Computed values

Q: What does optB86b-vdW give for rhombohedral ordered Zn0.25Hg0.75Te [R3m] (remark: doubtful: it includes the strain energy of another functional's geometry)?
A: The formation energy is -0.1 eV per atom.

Q: What does r2SCAN+rVV10 give for trigonal Mo2TaS2Se4 [P3m1]?
A: The formation energy is -0.7 eV per atom.

Task: estimate the HSE06 hybrid DFT result for tetragonal PtCd2BaSi [I4mm].
Answer: formation energy -0.5 eV per atom

Q: What does HSE06 hybrid DFT give for rhombohedral ordered Hg0.75Mg0.25Se0.5Te0.5 [R3m]?
A: The formation energy is -0.5 eV per atom.

Q: What does rev-vdW-DF2 give for LaHTeSe [Pm]?
A: The formation energy is -1.0 eV per atom.

Task: estimate the DFT (PBEsol) result for orthorhombic Al2CuZnPt4 [Cmmm].
Answer: formation energy -0.8 eV per atom

Task: estimate the r2SCAN meta-GGA result for rhombohedral Au4PtNi3 [R-3m].
Answer: formation energy 0.1 eV per atom

Task: estimate the r2SCAN meta-GGA result for orthorhombic Sn4N [Cmmm].
Answer: formation energy 0.5 eV per atom

Q: What does DFT-LDA give for TiCrSi4C6 [Pmm2] (remark: doubtful)?
A: The formation energy is 0.0 eV per atom.

Q: What does r2SCAN+D3(BJ) give for trigonal Zn3Ca3S5Se [P3m1] (remark: doubtful: it includes the strain energy of another functional's geometry)?
A: The formation energy is -1.5 eV per atom.

Task: estimate the DFT-LDA result for tetragonal Cu2NiPt [P4/mmm].
Answer: formation energy -0.1 eV per atom

Q: What does DFT (PBEsol) give for tetragonal AlInZnS4 [I-4]?
A: The formation energy is -0.8 eV per atom.

Q: What does vdW-DF3-opt2 give for rhombohedral Al7As5Sb2 [R3m] (remark: doubtful: it includes the strain energy of another functional's geometry)?
A: The formation energy is -0.4 eV per atom.

Task: estimate the OFR2 result for trigonal Ni3Ca2 [P-3m1].
Answer: formation energy -0.1 eV per atom

Q: What does PBEsol+D3(BJ) give for SrN3I [P21/m]?
A: The formation energy is -0.9 eV per atom.

Q: What does MACE-MPA-0 (machine-learned potential) give for tetragonal P3O4Br [P4/mmm]?
A: The formation energy is -0.5 eV per atom.

Task: estimate the HSE06 hybrid DFT result for Ga3In2As4Sb [Imm2].
Answer: formation energy -0.3 eV per atom

Task: estimate the BEEF-vdW result for rhombohedral Ba2RbO6At [R-3].
Answer: formation energy -1.7 eV per atom

Task: estimate the r2SCAN meta-GGA result for orthorhombic Zn3TiSc2 [Cmmm].
Answer: formation energy -0.3 eV per atom

Q: What does SevenNet-l3i5 (machine-learned potential) give for rhombohedral Ag2PdLa [R3m]?
A: The formation energy is -0.4 eV per atom.

Q: What does DFT-LDA give for monoclinic BiSbS2Te [Cm]?
A: The formation energy is -0.3 eV per atom.

Q: What does SevenNet-l3i5 (machine-learned potential) give for tetragonal Ag2CuCoPb4N2 [I4/mmm]?
A: The formation energy is 0.3 eV per atom.

Task: estimate the PBEsol+D3(BJ) result for Cs4SeTe [P4/mmm] (remark: doubtful: it includes the strain energy of another functional's geometry).
Answer: formation energy -1.1 eV per atom

Task: estimate the DFT-LDA result for monoclinic ZnBeCd2S3Se [Pm] (remark: doubtful: it includes the strain energy of another functional's geometry).
Answer: formation energy -0.7 eV per atom